Simulation summary

crystal; system; method; remark; result
reaction Ru(cymene)(chd)* → Ru(cyclo[CH2CHCHCHCHCH])(cymene)* + H* on Ru(0001); chd: 1,3-cyclohexadiene, cymene: p-cymene; optB88-vdW//rev-vdW-DF2; this method puts whole depositions too far uphill; ΔEr (each adsorbed species calculated separately) -2.28 eV
bare (110) face of molybdenum; "reaction Si(OH)(OtBu)3 → C12H27O4Si* + H* (by O-H scission; Si(OH)(OtBu)3 = tris(tert-butoxy)(hydroxy)silane), A = 1.12 nm² per cell"; optB88-vdW//r2SCAN+rVV10; not checked against measurements; reaction energy to the adsorbed products relative to the separated reactants (annealed surface) -3.43 eV
Si(001)-(2×1) with no spectator adsorbates around the reaction site; "reaction CH2* → CH* + H* (decomposition of an adsorbed fragment; the group's H moves to a surface Si atom that is two bonds from its site) bridging the two atoms of one dimer (Si and Si), A = 2.36 nm² per surface cell"; HSE06-D3(BJ)//r2SCAN+rVV10; not checked against measurements; reaction energy (ΔE_rxn) 0.70 eV
amorphous SiO2 with 4.1 OH per nm²; "reaction O-H* + O-AlCl2* → (O)2AlCl* + HCl (later ligand exchange; following O-H* + AlCl3 → O-AlCl2* + HCl; the grafted Al is bonded to one O and one OH of the surface), 1.45 nm² cell"; HSE06-D3(BJ)//r2SCAN+rVV10; "not checked against measurements; one patch of a glass that a learned potential made; other bonds change too"; "reaction energy ΔEr to the isolated products 1.88 eV; ΔE_rxn (adsorbed products, before desorption) 0.99 eV; E_des (product) 0.89 eV"
bare (111) face of copper; "reaction C2H3O2* + NH3 → AcOH + NH2* at a full inhibitor layer of acetic acid (bound by AcOH → C2H3O2* + ½ H2; 6.7 per nm²), A = 1.48 nm² per cell"; r2SCAN+rVV10; this method missed its lab check on layers' densities and losses; reaction energy between isolated reactants and isolated products, surface annealed 0.74 eV
decomposition of surface-bound Mo(CO)₅ to surface-bound Mo(CO)₄ and CO on silicon-terminated Mo₃Si(110); -; rev-vdW-DF2; "this method puts whole depositions too far uphill; a bond is so stretched that an adsorbate may be little more than its pieces"; ΔEr (each adsorbed species calculated separately) -0.89 eV
H loss from cyclo[CH(CH₂CH₃)CH₂CH₂CH₂CH₂]* to the surface, giving cyclo[C(CH₂CH₃)CH₂CH₂CH₂CH₂]* + H*, on Rh(211); -; rev-vdW-DF2; not checked against measurements; ΔEr (each adsorbed species calculated separately) -0.24 eV
amorphous Al2O3 with 7.2 OH per nm²; "reaction O-H* + HfCl4 → O-HfCl3* + HCl at a full inhibitor layer of butylphosphonic acid (bound by BuPO3H2 + OH* → PC4H10O3* + H2O; 5.4 per nm²), less one molecule per cell,, 1.11 nm² cell"; optB88-vdW//r2SCAN+rVV10; "not checked against measurements; one patch of a glass that a learned potential made; the reference layer relaxed to a lower form; the slab has a lower form"; overall reaction energy, separated reactants to separated products 0.26 eV
otherwise H-covered Si(110); "reaction SiCl2(g) → SiCl2* (addition to dangling bonds; the Si atom bridges the two sites) at two bonded surface atoms (bare Ge and bare Ge), 1.25 nm² cell"; HSE06-D3(BJ)//r2SCAN+rVV10 with a CCSD(T) cluster correction; not checked against measurements; reaction energy from separated reactants to product -1.87 eV
elementary step Al(Me-amd)I2* → AlI₂* + Me-amd* on the Al/Ni-terminated NiAl (110) facet; Me-amd: N,N'-dimethylacetamidinate; RPBE//rev-vdW-DF2; this method puts whole depositions too far uphill; ΔEr (each adsorbed species calculated separately) -0.06 eV
CNH₂* → CNH* + H* on W(110); -; RPBE//rev-vdW-DF2; not checked against measurements; ΔEr (each adsorbed species calculated separately) -0.45 eV
surface reaction AlCl(ads) + H(ads) → Al(ads) + HCl(ads) on Al-terminated Al₃Ta(110); -; RPBE//rev-vdW-DF2; this method puts whole depositions too far uphill; ΔEr (each adsorbed species calculated separately) 0.88 eV
dissociation of adsorbed CH₃CH₂CH₂ into CH₃CH₂CH* and H* on Si-terminated C54 TiSi₂(111); -; rev-vdW-DF2; not checked against measurements; ΔEr (each adsorbed species calculated separately) 0.34 eV
clean TiN(100); "reaction PhNMe2 → C8H10N* + H* (by C-H scission, on the surface's metal atoms; PhNMe2 = N,N-dimethylaniline), A = 1.16 nm² per cell"; r2SCAN+rVV10; not checked against measurements; reaction energy to the adsorbed products relative to the separated reactants (annealed surface) -0.55 eV
reaction SiI* → I* + Si* on Si-terminated ZrSi2(021) (axes c < a < b); -; rev-vdW-DF2; not checked against measurements; ΔEr (each adsorbed species calculated separately) -0.54 eV
the reaction H2O* → OH* + H* on Pt(111); -; rev-vdW-DF2; not checked against measurements; ΔEr (each adsorbed species calculated separately) 0.59 eV
decomposition of adsorbed SiHBr₃ to adsorbed SiHBr₂ and adsorbed Br on silicon-terminated TiSi(210) (indexed with b < c < a); -; RPBE//rev-vdW-DF2; not checked against measurements; ΔEr (each adsorbed species calculated separately) -0.68 eV
a-HfO₂ with an OH site density of 6.7 sites/nm²; reaction O-H* + Mo(C6H6)2 → O-Mo(C6H6)(C6H6·H)*, A = 1.19 nm² per cell; HSE06-D3(BJ)//r2SCAN+rVV10; "not checked against measurements; a structure isn't fully relaxed; one patch of a glass that a learned potential made"; reaction energy from the separated reactants to the adsorbed products 0.01 eV